Simulation summary

With r2SCAN meta-GGA, we obtain for Zr3PtPdNiGa3 [P-62m] a density of states within about 0.4 eV of the Fermi level of 0.365 states/eV per atom.
With vdW-DF2, we obtain for VAu2 [Cmcm] a net moment of 0.00 μB/atom.